First-principles data

Q: What does TASK give for a Si vacancy containing extra H near the interface of amorphous SiO2 on amorphous InGaZnO4 (z = 1.8 Å into amorphous SiO2, with z = 0 at interface 1) (remark: one site in one model; one charge is only metastable; includes a wider rearrangement of the stack; the same calculation in HSE06 missed its lab check)?
A: The Et − Ev (+1/0), a-InGaZnO4 is 2.59 eV.

Q: What does HSE06 give for Hf-site Ga near the a-HfO2/a-InGaZnO4 interface (z = 5.9 Å into a-HfO2 (z = 0 at interface 2), bonding neighbors: 7 O) (remark: one site in one model; involves a charge at which the stack's own anions bond to each other; this method missed its lab check)?
A: The Et − Ev (+1/-1), a-InGaZnO4 is 1.57 eV, the trap depth below the conduction band of amorphous InGaZnO4, +1/-1 transition is 1.06 eV, the Et − Ev (+1/-1), a-HfO2 is 1.19 eV and the trap depth below the conduction band of amorphous HfO2, +1/-1 transition is 4.36 eV.

Task: estimate the HSE06 result for interstitial F near the interface of amorphous Al2O3 on amorphous InGaZnO4 (0.2 Å into the amorphous Al2O3 from interface 1, bonded to 2 Al at charge +1, bonded to 3 Al at charge -1) (remark: one site in one model; a metastable level; includes a wider rearrangement of the stack; involves a charge at which the stack's own anions bond to each other; the defect moves or rebonds away from this site; this method missed its lab check).
Answer: Et − Ev (+1/0), a-InGaZnO4 1.55 eV, trap depth below the conduction band of amorphous InGaZnO4, +1/0 transition 1.07 eV, Et − Ev (+1/0), a-Al2O3 1.17 eV and trap depth below the conduction band of amorphous Al2O3, +1/0 transition 4.27 eV